Calculated properties

Task: estimate the HISS result for N_O with an additional F near the a-SiO<sub>2</sub>/a-InGaZnO<sub>4</sub> interface, model 2 (1.5 Å from interface 1 on the amorphous InGaZnO<sub>4</sub> side) (remark: one site in one model; one charge is only metastable; the glass itself may hold the carrier; the same calculation in HSE06 missed its lab check).
Answer: ε(-1/-2) − E<sub>VBM</sub>, a-InGaZnO<sub>4</sub> 3.97 eV

Task: estimate the hybrid DFT (HSE06) result for V_O with 2 N substituting for 2 adjacent O, near the amorphous Al<sub>2</sub>O<sub>3</sub>/amorphous InGaZnO<sub>4</sub> interface (5.1 Å from interface 1 on the amorphous Al<sub>2</sub>O<sub>3</sub> side) (remark: one site in one model; includes a wider rearrangement of the stack; this method missed its lab check).
Answer: ε(+3/+2) − E<sub>VBM</sub>, a-InGaZnO<sub>4</sub> 1.88 eV

Q: What does DFT (r2SCAN) give for C_O defect near the interface between amorphous HfO<sub>2</sub> and the amorphous InGaZnO<sub>4</sub> beneath it (0.9 Å from interface 1 on the amorphous InGaZnO<sub>4</sub> side) (remark: one site in one model; one charge is only metastable; the glass itself may hold the carrier; includes a wider rearrangement of the stack; the same calculation in HSE06 missed its lab check)?
A: The ε(+4/+2) − E<sub>VBM</sub>, a-InGaZnO<sub>4</sub> is 2.46 eV, the ε(+3/+2) − E<sub>VBM</sub>, a-InGaZnO<sub>4</sub> is 1.70 eV and the ε(+1/0) − E<sub>VBM</sub>, a-InGaZnO<sub>4</sub> is 1.53 eV.